compound & symmetry & case & method & remark & result \\
\hline
NbRh3 & Pm-3m & r2SCAN structure & r²SCAN+SOC + Boltzmann transport with a constant mean free path & the same calculation in r2SCAN missed its lab check & apparent Hall density at T = 295 K based on the magnitude of the average R$_{H}$ 6.47 ×10²² cm⁻³; 295 K Hall mobility per nm of MFP 1.01 cm²/Vs \\
oxygen vacancy in amorphous Ga–Zn–O (Ga:Zn = 1:1) & - & site average & DD-PBE0 & a learned potential made the glass; not checked against measurements & (2+/0) level's depth below the conduction band minimum 0.92 eV; E$_{C}$ − ε(+2/0) after any downhill hop in each charge state 0.70 eV; +2/0 transition level below the conduction band, with both charges kept at one site 1.17 eV \\
nitrogen incorporated in place of oxygen in an amorphous oxide of In, Ga and Zn in the atomic ratio 5:1:3 & - & O site originally coordinated by two Zn (1.90, 2.10 Å) and two In (2.11, 2.15 Å), Fermi level at the CBM, relative to ½N$_{2}$ and ½O$_{2}$ & HISS & a learned potential made the glass; not checked against measurements, and a related check on crystals missed; one site in one model & E^f (q = +1) 5.89 eV; E^f (q = -1) 3.88 eV \\
gaseous allyl & - & name: allyl radical & r²SCAN-D4//ωB97X-D3(BJ) & not checked against measurements & IE_v 8.28 eV; EA_vert 0.19 eV; vertical detachment energy (VDE) of the anion 0.32 eV \\
polar orthorhombic (Pca21) Hf0.5Zr0.5O2 with Y on 18.8% of the cation sites and compensating vacancies on 4.69% of the O sites & - & stress-free, one quasi-random Hf13Zr13Y6O61 cell, single domain, axis 1 the long one and 3 along the polarization as counted from fluorite & DFT (r2SCAN) & not checked against measurements; the polar phase is strongly distorted; a more distorted form of the stress-free polar phase is lower & e$_{31}$ -0.32 C/m2; e$_{32}$ -0.79 C/m2; e$_{15}$ 0.07 C/m2; e$_{24}$ 0.67 C/m2 \\
GaSe monolayer, free-standing, with one top-side Se point vacancy and one Zn atom & - & - & RPBE on r²SCAN+rVV10 geometries & the same calculation in r2SCAN+rVV10 missed its lab check; may not be converged & transition-state energy for penetration relative to the free atom 1.39 eV; energy difference between the penetration transition state and an adatom on the pristine sheet, positive if the transition state is higher 1.27 eV \\
an interstitial O at the 180° domain wall on (010) in polar orthorhombic (Pca21) HfO2 & - & with the tetragonal pattern kept and the polar layers in register, charge -2, defect at (0, 0, 0.5) of the non-polar parent's cell, one defect per 53 Å² of wall & LDA on r²SCAN+rVV10 geometries & not checked against measurements; the defect partly reverses its neighbours; the defect changes its form as the wall passes; uncorrected for its images' field, which can attract the wall & absolute value of the defect energy difference between the two domains 0.001 eV \\
InAl$_{7}$N$_{8}$ & Cm, #8 & Cr dopant on an In site (CrIn), atomically ordered alloy & r²SCAN with HSE06 band edges & this method missed its lab check on levels & zero-phonon line energy E$_{ZPL}$ for capture of a hole by the defect with charge 0 2.90 eV; relaxation energy for hole capture in charge state 0 0.76 eV; average phonon energy for hole capture in charge state 0 82 meV; lower limit on the Huang–Rhys factor for hole capture by a center of charge 0 9.3; classical barrier height E$_{b}$ for nonradiative h⁺ capture at q = 0 1.52 eV; PL band width W(300 K) for hole capture by the 0 state 0.61 eV \\
amorphous SiO$_{2}$ surface with an OH density of 4.1 nm⁻² & - & bis(ethylcyclopentadienyl)ruthenium adsorbed on a full inhibitor layer of trimethoxy(propyl)silane (bound by Si(nPr)(OMe)3 + H* → SiC5H13O2* + CH4O; 2.8 per nm²), in-plane cell area 1.45 nm² & transition-state theory on rev-vdW-DF2//r²SCAN+rVV10 & not checked against measurements; one patch of a glass that a learned potential made; the slab has a lower form; with estimated vibrations & log10 k$_{des}$ (k$_{des}$ in s⁻¹) for desorption of the intact molecule at 150 °C 12.6 \\
NH3 adsorbed on Ru(0001) precovered with 0.6 cymene per nm² & - & 1.59 nm² cell, cymene: p-cymene & r²SCAN+rVV10//rev-vdW-DF2 & the same calculation in rev-vdW-DF2 missed its lab check on clean surfaces; the clean surface's cell may differ in width & change in adsorbate binding energy from the clean surface (positive = weakened, negative = strengthened) 0.17 eV \\
amorphous In-Ga-Zn oxide (In:Ga:Zn = 10:1:1) & - & O atom (bonded to 3 In; to 3 In and 1 Zn without the defect; 2.15 Å from the defect) at an O vacancy holding one H (charge -1; as H on metal; the missing O was bonded to 3 In and 1 Zn; nearest metals In at 1.7 Å, In at 2.0 Å, In at 2.3 Å, In at 3.5 Å and In at 3.9 Å) & HSE06 on r²SCAN geometries & such values missed their lab check; a learned potential made the glass; it may ionize in a larger cell; metals trap two of the electrons, and in HSE06 such forms are almost never as stable as charge +1 & nuclear quadrupole coupling constant C_Q of ¹⁷O 4.95 MHz \\
gas-phase formation of O$_{2}$CH⁻ from Fe(O$_{2}$CH)⁻ by loss of atomic Fe & - & - & ωB97M-V//ωB97X-D3(BJ) & not checked against measurements & dissociation energy at 0 K 1.27 eV \\
non-crystalline In-Zn oxide of metal composition In:Zn = 5:1 & - & O atom (of a hydroxyl; neighbours Zn at 2.03 Å (which has 5 O), In at 2.18 Å (6 O), In at 2.36 Å (6 O); H at 1.000 Å; 1.0 Å from the defect) at interstitial H (charge -1; as a hydroxyl; nearest metals Zn at 2.5 Å, In at 2.6 Å, In at 2.8 Å, In at 2.9 Å and In at 2.9 Å) & HSE06 ΔSCF on r²SCAN geometries & a learned potential made the glass; it may ionize in a larger cell; metals trap two of the electrons, and in HSE06 such forms are almost never as stable as charge +1; includes a lasting rearrangement of the glass; without the cell's charged background, about 0.2 eV higher per unit of positive charge & O 1s BE shift vs. mean O BE of the defect-free film 0.90 eV \\
gas-phase dissociation SiCpF⁺ → SiF⁺ + Cp & - & - & ωB97M-V//ωB97X-D3(BJ) & not checked against measurements & dissociation energy at 0 K 2.21 eV \\
InGaZnO$_{4}$ (amorphous, quench rate = 270 K/ps) & - & Ga atom (with a share of the trapped electrons; neighbours O at 1.89, 1.89 and 1.95 Å; nearest metal Zn at 2.53 Å; 1.45 Å from the defect) at an O vacancy (charge 0; the missing O was bonded to 1 In, 1 Ga and 2 Zn; nearest metals Ga at 1.5 Å, Zn at 1.8 Å, In at 2.3 Å, Zn at 2.6 Å and Ga at 3.4 Å) & DFT (r2SCAN) & such values missed their lab check; a learned potential made the glass; the structure isn't a minimum in HSE06; includes a lasting rearrangement of the glass & quadrupole interaction constant C_Q of the ⁷¹Ga nucleus -23.2 MHz; η$_{Q}$ 0.30 \\
GaAl$_{7}$N$_{8}$ & Cm, #8 & Hf dopant on a Ga site (HfGa), atomically ordered alloy & DFT (r2SCAN) & - & unpaired-spin count for q = +1 0.0; unpaired-spin count for q = 0 1 \\
La-doped wurtzite AlN with La on 8.33% of cation sites & - & (0001) film, biaxial strain ε = -2%, one Al$_{44}$La$_{4}$N$_{48}$ quasirandom cell, no domain walls & DFT (r2SCAN) & the same calculation in r2SCAN+rVV10 missed its lab check & d33,f (clamped film, out-of-plane) 2.96 pm/V \\
isolated neutral Li–Hf atom pair & - & lowest state identified, atoms colliding head-on, vs. initial relative kinetic energy & scalar-relativistic ωB97M-V & not checked against measurements & turning-point distance for a collision energy of 300 eV 0.529 angstrom; turning-point distance for a collision energy of 1000 eV 0.3454 angstrom; turning-point distance for a collision energy of 3000 eV 0.2175 angstrom \\
initially bare Al(111), after adsorbing 4.8 F per nm² & - & removal of one surface atom as AlF3(g), 0.83 nm² cell & r²SCAN+rVV10 & not checked against measurements; a rebuilt layer, which a real surface needn't reach; an upper bound & energy of removal at the most favourable site found, using surface ligands where any are needed 1.89 eV \\
β-Si3N4 & P63/m & P on N's site, charge 0, on the N site with 3 Si at 1.73 to 1.74 Å, atom: P with 3 Si at 2.09 to 2.10 Å, part of the defect & HSE06 ΔSCF on r²SCAN geometries & such values missed their lab check, which had only other elements & P 2p BE shift referenced to the phosphorus-on-silicon defect with charge +1 -6.45 eV \\
the reaction CH3CH2CH2* → CH3CHCH2* + H* on Si-terminated tetragonal WSi2(112) & - & - & rev-vdW-DF2 & the barrier may be too low, as DFT didn't follow the whole path & length of the breaking C-H bond in the transition state 2.02 angstrom; magnitude of the imaginary vibrational wavenumber at the saddle point, slab kept rigid 375 cm-1; Q$_{ads}$^TS (Bader, net) -0.70 e; change in forward activation energy on including zero-point energy -0.19 eV \\
gaseous NiMe & - & name: methylnickel & ωB97M-V without VV10//ωB97X-D3(BJ) & - & permanent dipole moment 2.00 D \\
an isolated pair of neutral Kr and Cd atoms & - & lowest electronic state found, relative to the separate atoms & scalar-relativistic CCSD(T) & not checked against measurements & E$_{int}$ at R = 1 Å 204.7 eV; E$_{int}$ at R = 1.1 Å 131.9 eV; E$_{int}$ at R = 1.2 Å 87.45 eV; E$_{int}$ at R = 1.3 Å 59.27 eV; E$_{int}$ at R = 1.4 Å 40.78 eV; E$_{int}$ at R = 1.5 Å 28.36 eV \\
AlBr3 adsorbed on Mo(111) & - & - & detailed balance with unit sticking on optB88-vdW//rev-vdW-DF2 & the same calculation in rev-vdW-DF2 missed its lab check on binding energies; some starts fell apart, so it may be short-lived & log10 of the desorption rate constant in s⁻¹ at 200 °C -25.9; log10 of the desorption rate constant in s⁻¹ at 300 °C -18.5; log10 of the desorption rate constant in s⁻¹ at 400 °C -13.3 \\